Simulation summary

Within r2SCAN+rVV10, Rb4Hf3S14 in C2/c, No. 15 is found to have a n(Rb 4p) per atom summed over filled states of 6.0, a Rb 4p-band center vs. VBM (occupied states) of -10.31 eV, a n(Hf 5d) per atom summed over filled states of 2.8, a n(S 3p) per atom summed over filled states of 4.5 and a S 3p-band center vs. VBM (occupied states) of -2.68 eV.
Ca3UO6 in R-3, No. 148 was studied in r2SCAN meta-GGA, where its n(U 6d) per atom summed over filled states equals 1.8, its U 6d-band center vs. VBM (occupied states) equals -2.83 eV, its n(U 5f) per atom summed over filled states equals 2.5, its U 5f-band center vs. VBM (occupied states) equals -1.55 eV, its n(O 2p) per atom summed over filled states equals 4.9 and its O 2p-band center vs. VBM (occupied states) equals -1.62 eV.
MnGa2Se4 in P-42m, No. 111 was studied in r2SCAN+rVV10, where its n(Mn 3d) per atom summed over filled states equals 5.3, its Mn 3d-band center vs. VBM (occupied states) equals -2.86 eV, its n(Ga 4s) per atom summed over filled states equals 1.0, its Ga 4s-band center vs. VBM (occupied states) equals -7.47 eV, its n(Ga 4p) per atom summed over filled states equals 1.7 and its n(Se 4p) per atom summed over filled states equals 4.6.
K2SiS3 in C2/m was studied in r2SCAN+rVV10, where its n(K 3p) per atom summed over filled states equals 6.0, its K 3p-band center vs. VBM (occupied states) equals -12.76 eV, its n(Si 3p) per atom summed over filled states equals 2.2, its n(S 3p) per atom summed over filled states equals 4.9 and its S 3p-band center vs. VBM (occupied states) equals -1.71 eV.
SrPd3Tl2 in P6/mmm was studied in r2SCAN meta-GGA, where its n(Pd 4d) per atom summed over filled states equals 9.4, its mean energy of the filled palladium 4d states measured from the Fermi level equals -2.79 eV, its n(Tl 6s) per atom summed over filled states equals 1.4, its mean energy of the filled thallium 6s states measured from the Fermi level equals -7.20 eV, its n(Tl 6p) per atom summed over filled states equals 2.2 and its mean energy of the filled thallium 6p states measured from the Fermi level equals -2.81 eV.
Within r2SCAN meta-GGA, CdAm6Si2S14 in P3, No. 143 is found to have a n(S 3p) per atom summed over filled states of 4.6 and a mean energy of the filled sulfur 3p states measured from the Fermi level of -2.66 eV.
Within r2SCAN meta-GGA, TaCrSi2 in Pbam, No. 55 is found to have a n(Ta 5d) per atom summed over filled states of 4.2, a mean energy of the filled tantalum 5d states measured from the Fermi level of -3.19 eV, a n(Cr 3d) per atom summed over filled states of 5.4, a mean energy of the filled chromium 3d states measured from the Fermi level of -2.38 eV, a n(Si 3p) per atom summed over filled states of 2.8 and a mean energy of the filled silicon 3p states measured from the Fermi level of -4.45 eV.
CaLaGaGe in Amm2 was studied in r2SCAN meta-GGA, where its n(Ga 4p) per atom summed over filled states equals 2.5, its mean energy of the filled gallium 4p states measured from the Fermi level equals -1.79 eV, its n(Ge 4s) per atom summed over filled states equals 1.4, its mean energy of the filled germanium 4s states measured from the Fermi level equals -8.33 eV, its n(Ge 4p) per atom summed over filled states equals 3.1 and its mean energy of the filled germanium 4p states measured from the Fermi level equals -2.20 eV.
Within r2SCAN meta-GGA, LiTlCdO3 in P21/m, No. 11 is found to have a n(O 2p) per atom summed over filled states of 5.1 and an O 2p-band center vs. VBM (occupied states) of -1.87 eV.
CH4O7P2Pu in P-1, No. 2 was studied in r2SCAN+rVV10, where its n(Pu 6d) per atom summed over filled states equals 1.4, its Pu 6d-band center vs. VBM (occupied states) equals -4.27 eV, its n(Pu 5f) per atom summed over filled states equals 4.7, its Pu 5f-band center vs. VBM (occupied states) equals -1.01 eV, its n(H 1s) per atom summed over filled states equals 0.5 and its H 1s-band center vs. VBM (occupied states) equals -5.81 eV.
AgCuFeO4 in C2/m, No. 12 was studied in r2SCAN+U, where its n(Ag 4d) per atom summed over filled states equals 9.6, its Ag 4d-band center vs. VBM (occupied states) equals -2.46 eV, its n(Cu 3d) per atom summed over filled states equals 9.1, its Cu 3d-band center vs. VBM (occupied states) equals -4.42 eV, its n(Fe 3d) per atom summed over filled states equals 5.7 and its Fe 3d-band center vs. VBM (occupied states) equals -6.15 eV.
Ba7Bi(BO3)6 in R-3 was studied in r2SCAN meta-GGA, where its n(B 2p) per atom summed over filled states equals 1.1, its B 2p-band center vs. VBM (occupied states) equals -4.38 eV, its n(O 2p) per atom summed over filled states equals 5.1 and its O 2p-band center vs. VBM (occupied states) equals -2.86 eV.
Within r2SCAN meta-GGA, ZnGa3ON3 in P1, No. 1 is found to have a n(O 2p) per atom summed over filled states of 5.0, an O 2p-band center vs. VBM (occupied states) of -5.29 eV, a n(N 2p) per atom summed over filled states of 4.4 and a N 2p-band center vs. VBM (occupied states) of -3.70 eV.
MgPdAgGe in F-43m was studied in r2SCAN meta-GGA, where its n(Pd 4d) per atom summed over filled states equals 9.5, its mean energy of the filled palladium 4d states measured from the Fermi level equals -3.21 eV, its n(Ag 4d) per atom summed over filled states equals 9.8, its mean energy of the filled silver 4d states measured from the Fermi level equals -5.69 eV, its n(Ge 4s) per atom summed over filled states equals 1.7 and its mean energy of the filled germanium 4s states measured from the Fermi level equals -8.69 eV.
Within r2SCAN meta-GGA, BaAgPdF6 in P1, No. 1 is found to have a n(F 2p) per atom summed over filled states of 5.7 and a F 2p-band center vs. VBM (occupied states) of -3.71 eV.
Nb2Ir2InSb in I-42d was studied in r2SCAN meta-GGA, where its n(In 5p) per atom summed over filled states equals 2.4, its In 5p-band center vs. VBM (occupied states) equals -2.51 eV, its n(Sb 5s) per atom summed over filled states equals 1.5, its Sb 5s-band center vs. VBM (occupied states) equals -10.52 eV, its n(Sb 5p) per atom summed over filled states equals 3.4 and its Sb 5p-band center vs. VBM (occupied states) equals -4.08 eV.
Within r2SCAN meta-GGA, RaMgGe in P4/nmm, No. 129 is found to have a n(Ge 4s) per atom summed over filled states of 1.8, a mean energy of the filled germanium 4s states measured from the Fermi level of -7.94 eV, a n(Ge 4p) per atom summed over filled states of 4.4 and a mean energy of the filled germanium 4p states measured from the Fermi level of -1.73 eV.
C3H5N7O2 in Cc, No. 9 was studied in r2SCAN+rVV10, where its n(C 2p) per atom summed over filled states equals 2.2, its C 2p-band center vs. VBM (occupied states) equals -6.02 eV, its n(H 1s) per atom summed over filled states equals 0.5, its H 1s-band center vs. VBM (occupied states) equals -7.55 eV, its n(O 2p) per atom summed over filled states equals 4.3 and its O 2p-band center vs. VBM (occupied states) equals -4.27 eV.
Within r2SCAN meta-GGA, Ag7Zn2InSb2 in Cmmm, No. 65 is found to have a n(Ag 4d) per atom summed over filled states of 9.8, a mean energy of the filled silver 4d states measured from the Fermi level of -5.08 eV, a n(Zn 3d) per atom summed over filled states of 10, a mean energy of the filled zinc 3d states measured from the Fermi level of -7.69 eV, a n(In 5s) per atom summed over filled states of 1.4 and a mean energy of the filled indium 5s states measured from the Fermi level of -5.92 eV.
K4Fe4(PO4)5 in Cc, No. 9 was studied in r2SCAN+U, where its n(O 2p) per atom summed over filled states equals 5.1 and its O 2p-band center vs. VBM (occupied states) equals -4.76 eV.
TiTaMoGa in P4mm, No. 99 was studied in r2SCAN meta-GGA, where its n(Ga 4s) per atom summed over filled states equals 1.1, its mean energy of the filled gallium 4s states measured from the Fermi level equals -7.16 eV, its n(Ga 4p) per atom summed over filled states equals 2.5 and its mean energy of the filled gallium 4p states measured from the Fermi level equals -2.98 eV.
Within r2SCAN meta-GGA, Ba4Zn3Ga in Pmm2, No. 25 is found to have a n(Ba 5p) per atom summed over filled states of 6.0, a mean energy of the filled barium 5p states measured from the Fermi level of -14.34 eV, a n(Zn 3d) per atom summed over filled states of 10, a mean energy of the filled zinc 3d states measured from the Fermi level of -7.24 eV, a n(Ga 4s) per atom summed over filled states of 1.7 and a mean energy of the filled gallium 4s states measured from the Fermi level of -5.90 eV.
CeBr3 in P63/m, No. 176 was studied in r2SCAN+U, where its n(Ce 5d) per atom summed over filled states equals 1.6, its n(Ce 4f) per atom summed over filled states equals 1.2, its Ce 4f-band center vs. VBM (occupied states) equals -0.17 eV, its n(Br 4p) per atom summed over filled states equals 5.3 and its Br 4p-band center vs. VBM (occupied states) equals -2.15 eV.
Within r2SCAN meta-GGA, Ca2LaRuC4 in C2/m, No. 12 is found to have a n(La 5d) per atom summed over filled states of 2.1, a mean energy of the filled lanthanum 5d states measured from the Fermi level of -2.94 eV, a n(La 4f) per atom summed over filled states of 0.3, a mean energy of the filled lanthanum 4f states measured from the Fermi level of -1.98 eV, a n(Ru 4d) per atom summed over filled states of 7.3 and a mean energy of the filled ruthenium 4d states measured from the Fermi level of -2.34 eV.